triclinic MgAl$_2$Si$_{10}$O$_{24}$ (P1) by DFT (r2SCAN) => magnetic moment 0.00 μB per atom
Hf3GaGe3SiTe (I-4m2) by r2SCAN+rVV10 => magnetic moment 0.00 μB per atom
tetragonal LaPtGe (I4$_1$md) by DFT (PBEsol) => magnetic moment 0.00 μB per atom
tetragonal TiAuHg$_2$ (P4/nmm) by DFT (r2SCAN) (remark: the magnetic order is undecided) => magnetic moment 0.00 μB per atom
tetragonal Sc$_7$GaN$_7$ (P4/nmm) by DFT (r2SCAN) => magnetic moment 0.00 μB per atom
tetragonal Nd$_2$Ni$_2$In (P4/mbm) by DFT (r2SCAN) (remark: 4f moments left out) => magnetic moment 0.00 μB per atom
monoclinic Mg$_4$CdO$_5$ (P2$_1$/m) by r2SCANh => magnetic moment 0.00 μB per atom
monoclinic NaSnOF$_3$ (P2$_1$/c) by hybrid DFT (HSE06) => magnetic moment 0.00 μB per atom
tetragonal Fe$_4$CoAs$_4$ (I4/m) by DFT (r2SCAN) => magnetic moment 1.29 μB per atom
rhombohedral Zr$_2$GeSeS$_4$ (R3m) by DFT (r2SCAN) => magnetic moment 0.00 μB per atom
trigonal LaGdUO$_6$ (P$\bar{3}$m1) by DFT (r2SCAN) => magnetic moment 0.00 μB per atom
In2W3N6 (P6322) by DFT (r2SCAN) => magnetic moment 0.00 μB per atom
monoclinic BaHf$_6$Ta$_2$Sb$_4$S$_{24}$ (C2/m) by DFT (r2SCAN) => magnetic moment 0.00 μB per atom
HgBeO2 (I-4m2) by r2SCAN+rVV10 => magnetic moment 0.00 μB per atom
orthorhombic CsNaSiAs$_2$ (Fddd) by DFT (r2SCAN) => magnetic moment 0.00 μB per atom
Pb2AcBr2F5 (C2/m) by r2SCAN+rVV10 => magnetic moment 0.00 μB per atom
orthorhombic Sc$_4$GeSi$_2$Te (Cmcm) by r2SCAN+rVV10 => magnetic moment 0.00 μB per atom
rhombohedral ZnSnP$_2$ (R$\bar{3}$m) by r2SCAN+rVV10 => magnetic moment 0.00 μB per atom
CsNaLu2Te4 (R-3m) by r2SCAN+rVV10 => magnetic moment 0.00 μB per atom
tetragonal Na$_2$LiAl$_2$(PO$_4$)$_3$ (I4$_1$/acd) by DFT (r2SCAN) => magnetic moment 0.00 μB per atom
monoclinic Li$_3$GeTeSe$_2$ (P2$_1$/c) by r2SCAN+rVV10 => magnetic moment 0.00 μB per atom
triclinic PbCu$_7$Mn$_4$AlGe$_3$Se$_{16}$ (P1) by DFT (r2SCAN) => magnetic moment 0.00 μB per atom
Ca2CoTaO6 (P21/c, monoclinic) by DFT (r2SCAN) => magnetic moment 0.00 μB per atom
hexagonal Cr$_3$B$_5$ (P$\bar{6}$2m) by DFT (r2SCAN) => magnetic moment 0.00 μB per atom